α-cristobalite SiO2(101) with 4.9 single silanols per nm², band of the antisymmetric C-H stretch of CH2 bonded to C and O (one mode per cell) at the reacting site after the step O-H* + SiMe3(OEt) → O-SiMe2(OEt)* + CH4, 1.6 nm² cell / PBEsol (remark: not checked against measurements; the product may have lower forms; rough, from few k-points) / IIR per cell (in-plane, x + y): 16 km/mol